DFT results

Q: What does SevenNet-0 (machine-learned potential) give for intermetallic Nb2MoGa2 (P4/mbm) (remark: without LO-TO splitting)?
A: The highest phonon wavenumber at q = 0 (without LO–TO splitting) is 259 cm-1.

Q: What does MACE-MPA-0 (machine-learned potential) give for CaYAgS3 (calcium yttrium silver sulfide) (P21/m) (remark: without LO-TO splitting)?
A: The highest phonon wavenumber at q = 0 (without LO–TO splitting) is 288 cm-1.

Q: What does rVV10 give for NbReS4 (niobium rhenium sulfide) (P-1) (remark: without LO-TO splitting)?
A: The highest phonon wavenumber at q = 0 (without LO–TO splitting) is 422 cm-1.

Task: estimate the GGA-PBEsol result for intermetallic Fe6PdNi5 (Cmmm) (remark: without LO-TO splitting).
Answer: highest phonon wavenumber at q = 0 (without LO–TO splitting) 294 cm-1